First-principles data

At the PBEsol level, Nb1 O5 Sb1 (space group #36) (remark: doubtful: the cell and its end members may not have kept one structure) shows a ΔH_mix relative to Sb2O5 (Cmcm) and Nb2O5 (Cmcm) of 17.44 meV/atom. According to SevenNet-l3i5 (machine-learned potential), ordered Hf0.6Zr0.4C (space group #166) has a bulk modulus B_0 of 231 GPa. According to LDA, Mn3 Ni1 O8 Ti2 (space group #166) (remark: not the ground state) has an electronic density of states near the Fermi level (within about 0.4 eV) of 0.526 states/eV per atom, a spin polarisation of the electronic states near the Fermi level of 34.32 % and a largest atomic spin magnetic moment of 4.468 Bohr magnetons. According to HSE06, a (010)-oriented surface of Bi1 Br1 Cd1 O2 (space group #11) (film 6.3 angstroms in thickness) has a CBM depth below vacuum of 2.60 eV. At the LDA level, the (110) surface of Li3As (space group Fm-3m) (6.5 Å film) (remark: doubtful: it includes the strain energy of another functional's geometry) shows a specific surface energy of 0.82 J m-2. At the B3LYP level, ordered Si0.5Ge0.5 (space group #1) (remark: doubtful: the step to a band edge, which was taken from another method's bands, may not hold here) shows a calculated widest gap in the density of states around E_F of 1.597 eV and a calculated occupied-unoccupied gap of 1.597 eV. Experiment gives Si0.5Ge0.5 (alloy, amorphous) an optical gap of 1.45 eV (film, hydrogenated a-Si,Ge:H, about 50 at.% Ge, glow discharge, Tauc plot). According to PBEsol, TiGeSi (space group P2/c) has an average volume per atom of 14.7 Å³/atom. According to PBEsol, ordered Al0.5In0.5P0.25As0.75 (space group #38) has a ρ of 4.533 g cm⁻³, an average nearest-neighbor distance of 2.472 Å, a cell parameter a of 4.114 Å, a cell length b of 8.251 Å, a c of 11.64 Å and a mean In–neighbor distance (4 nearest neighbors) of 2.595 Å.